titanium trialuminide (TiAl$_3$) (I4/mmm, tetragonal), glide by [100] on the (010) slip plane, between atomic planes 1.91 Å apart; PBEsol on r2SCAN geometries (remark: not checked against measurements); unstable stacking fault energy γ$_{usf}$ with relaxation only normal to the slip plane 2240 mJ/m²
gaseous GaMe2(NH3), name: amminedimethylgallium; ωB97M-V//ωB97X-D3(BJ); ΔE for cation relaxation from the neutral equilibrium structure -1.16 eV; energy change of the anion on relaxation from the neutral geometry (anion consists of weakly bound fragments) -0.51 eV
the gas-phase silylation Ir(acac)(CO)2 + SiH4 → Ir(SiH3)(CO)2 + Hacac, Hacac: acetylacetone (enol), acac: acetylacetonate; transition-state theory with Eckart tunneling on r2SCAN-D4//ωB97X-D3(BJ) (remark: not checked against measurements); common logarithm of the high-pressure limiting rate coefficient in cm³ molecule⁻¹ s⁻¹ at 100 °C -26.8; common logarithm of the high-pressure limiting rate coefficient in cm³ molecule⁻¹ s⁻¹ at 200 °C -23.7; common logarithm of the high-pressure limiting rate coefficient in cm³ molecule⁻¹ s⁻¹ at 300 °C -21.7; common logarithm of the high-pressure limiting rate coefficient in cm³ molecule⁻¹ s⁻¹ at 400 °C -20.2
dried amorphous SiO2, with strained, exposed Si and 1.4 free OH per nm², reaction O-H* + SiMe3(NMe2) → O-SiMe3* + HNMe2 (first ligand exchange), 1.45 nm² cell; HSE06-D3(BJ)//r2SCAN+rVV10 (remark: not checked against measurements; a more strongly bound state lies off this path; one patch of a glass that a learned potential made); pre-reaction adsorption energy, negative when bound -1.10 eV
gaseous GeF2, name: difluorogermylene; ωB97M-V//ωB97X-D3(BJ); Ge 4p contribution to the orbital occupied by the extra electron at the optimized anion geometry 88 %; F 2p contribution to the orbital occupied by the extra electron at the optimized anion geometry 8 %; √⟨r²⟩ of the excess-electron orbital at the anion's equilibrium structure 2.1 angstrom
reaction SnH$_2$(OH)(g) + e⁻ → SnH$_2$(g) + OH⁻(g); CCSD(T)//ωB97X-D3(BJ) (remark: not checked against measurements); thermochemical threshold at 0 K 0.95 eV
TiO$_2$ (anatase, 16 f.u.) with Ti partially replaced by 1 Al and 1 Ta, lowest arrangement found, stress-free, space group Pmm2; DD-PBE0 on r2SCAN+rVV10 geometries (remark: not checked against measurements); theoretical electronic band gap 3.61 eV
zinc-blende ZnS(110), with one H2S for each top Zn, a third of them split into SH and H, etch step *Zn + *SH + HBr(g) → *Zn-Br + H2S(g) (HBr turning SH into H2S), 1.22 nm² cell; r2SCAN+rVV10 (remark: not checked against measurements; a barrierless path may exist; the product is barely a minimum; the reference surface relaxed to a lower form; the saddle covers only part of the step); E$_a$,rev (from the adsorbed products) 0.01 eV
unsupported (111) nanosheet comprising 5 cationic layers of orthorhombic Pca21-ZrO$_2$, polar axis c, bare; r2SCAN on r2SCAN+rVV10 geometries (remark: not checked against measurements); relative energy of the parent bulk polymorph, referenced to bulk monoclinic P21/c 50.0 meV per cation; vacuum level difference between the polar faces (positive minus negative) -1.44 eV
YAG (yttrium aluminium garnet) (Ia$\bar{3}$d, cubic), interstitial Ta atom ($\mathrm{Ta_{i}}$); DD-RSH-CAM; nearest-neighbour distance d$_{NN}$ of Ta (neighbour: O), charge +5 1.84 angstrom; nearest-neighbour distance d$_{NN}$ of Ta (neighbour: O), charge +4 1.86 angstrom; nearest-neighbour distance d$_{NN}$ of Ta (neighbour: O), charge +3 1.93 angstrom; nearest-neighbour distance d$_{NN}$ of Ta (neighbour: O), charge +2 1.87 angstrom; nearest-neighbour distance d$_{NN}$ of Ta (neighbour: O), charge +1 1.95 angstrom; nearest-neighbour distance d$_{NN}$ of Ta (neighbour: O), charge -1 2.16 angstrom
silicon (001) (clean, 2x1 reconstruction), band of the symmetric Si-H stretch of SiH2 bonded to C and Ge (one mode per cell) at the reacting site after the step SiH3CH3(g) → SiH2CH3* + H* (at neighbouring atoms of two dimers in one row (bare Si and bare Ge)), 2.4 nm² cell; rev-vdW-DF2 (remark: the product may have lower forms); mean bond distance of the stretching bonds 1.497 angstrom
amorphous InGaZnO4 of low density (4.75 g/cm³), O atom (bonded to 2 Ga and 1 Zn; 2.97 Å from the defect) at interstitial H (charge -1; as a hydroxyl; nearest metals Ga at 2.4 Å, Zn at 2.6 Å, In at 2.6 Å, Ga at 3.0 Å and Ga at 3.1 Å); r2SCAN (remark: such values missed their lab check; a learned potential made the glass; metals trap two of the electrons, and in HSE06 such forms are almost never as stable as charge +1; includes a lasting rearrangement of the glass); ¹⁷O quadrupole coupling C_Q (eQV_zz/h) 4.78 MHz; η$_Q$ 0.67
baddeleyite-type hafnium dioxide, La-H pair ($\mathrm{La_{Hf}}$–$\mathrm{H_{i}}$), net spin 1 μB at charge -1 and 0 μB at charge -2, in a metastable form at charge -1; DD-r2SCAN (remark: one charge is never the lowest (negative U); the host also self-traps holes; such values missed their lab check); vertical PL energy, valence band hole captured by the defect at q = -2 1.33 eV; E$_{abs}$ for hole photoemission to the valence band from q = -1 (vertical) 5.12 eV
AlF/Mo(110) adsorption system; detailed balance with unit sticking on rev-vdW-DF2 (remark: this method missed its lab check on binding energies); log10(k$_d$/s⁻¹) for desorption at 200 °C -10.8; log10(k$_d$/s⁻¹) for desorption at 300 °C -6.3; log10(k$_d$/s⁻¹) for desorption at 400 °C -3.1
CH$_3$N(CH$_3$)CHC(CH$_2$)O on Ni-terminated delta-Ni$_2$Si(100) (axes b < a < c); rev-vdW-DF2 (remark: this method missed its lab check); E$_{form}$ using CH$_4$, H$_2$O, NH$_3$ and H$_2$ gases as references 4.22 eV
the aqueous cleavage of the Si-O bond of Si(CH3)(OH)2-OH (a cluster model of a low-k organosilicate) by F⁻, 3 further explicit waters, etchant at 1 mol/L, associative path; ωB97M-V/C-PCM//B3LYP-D4 (remark: this method missed its lab check); free energy of activation ΔG$_{act}$ (25 °C, max. rise from reactants or any prior minimum) 75.1 kJ mol⁻¹; log10 of the pseudo-first-order Eyring rate constant per bond in s⁻¹ at 25 °C and 1 mol/L etchant -0.4
monatomic iodine adsorbed on the (110) facet of NiAl terminated by both Al and Ni after uptake of 10.7 oxygen adatoms per square nanometer, 0.94 nm² cell; rev-vdW-DF2 (remark: the surface itself rearranges); q$_{ads}$ (Bader) -0.34 e; ΔWF on adsorption -0.11 eV; highest harmonic vibrational frequency of the adsorbate 107 cm-1
(2×1)-reconstructed Si$_{0.5}$Ge$_{0.5}$(100) surface with each dimer atom capped by a single H, band of the Ge-H stretch of GeH bonded to two Ge and Si (one mode per cell) at the reacting site after the step Si-H* + Hf(NMe2)4 → Si-Hf(NMe2)3* + HNMe2, 1.2 nm² cell; PBEsol (remark: not checked against measurements; one random arrangement of the alloy; the product may have lower forms); out-of-plane IR intensity per cell 18 km/mol
gas-phase reaction ScCl3 + NH3 → ScCl2(NH2) + HCl; ωB97M(2)//PBE0-D3(BJ) (remark: not checked against measurements); ΔH(298 K) of reaction 89.6 kJ mol⁻¹
amorphous indium gallium zinc oxide with an atomic ratio of In:Ga:Zn = 2:3:1, hydroxyl's O at interstitial H (charge -1; with two electrons trapped on metals); LAK ΔSCF on r2SCAN geometries (remark: a learned potential made the glass; without the cell's charged background, about 0.2 eV higher per unit of positive charge; some sites may ionize in a larger cell; some sites include a lasting rearrangement of the glass; most sites are probably less stable than at charge +1); mean O 1s core-level binding-energy shift over 8 sites (relative to the O mean in the defect-free film) 0.82 eV; lowest O 1s core-level shift among 8 sites, relative to the mean O 1s binding energy of the defect-free film 0.39 eV; highest of 8 site-resolved oxygen 1s binding-energy shifts, with the oxygen mean in the defect-free film taken as zero 1.38 eV
gas-phase reaction Hf(NEtMe)(OMe)3 → HfH(OMe)3 + MeN=CHMe; PBE0-D3(BJ) (remark: not checked against measurements); ΔH(298 K) of reaction 173.2 kJ mol⁻¹; entropy of reaction at 298 K and 1 bar 160 J/(mol K)
gas-phase dissociation Cu(OMe)⁺ → Cu⁺ + OCH3; ωB97M-V//ωB97X-D3(BJ) (remark: not checked against measurements); energy change on dissociation at 0 K 1.88 eV
C49 ZrSi2(001) / 7 atomic planes of N-terminated rock-salt TiN(111) / C49 ZrSi2(001) junction, listed from the bottom up, matched at 4:15:4 surface cells, strained by up to 3.8%, each crystal's close-packed rows turned from the last one's by 5° then 5°; RPBE (remark: the same calculation in r2SCAN missed its lab check; an idealized interface; a lower structure may exist); work of adhesion between the TiN and the upper ZrSi$_2$ 2.15 J m⁻²
Sr$_3$Li$_4$Sb$_4$ (Immm, orthorhombic), r2SCAN structure, axes a < b < c; r2SCAN + Boltzmann transport with a constant mean free path (remark: this method missed its lab check; without dispersion, so weakly bound layers or chains may lie too far apart; its Fermi surface is small, so slight doping could change this greatly; so anisotropic that a polycrystal's value can lie far from the mean); 295 K Hall concentration (unsigned, from the mean Hall coefficient) 0.0693 ×10²² cm⁻³; Hall mobility at 295 K divided by the mean free path in nm 5.03 cm²/Vs